Calculations on the (111) surface of La3TiO (Pm-3m) with r2SCAN+rVV10 yield a γ_surf of 1.10 J/m2.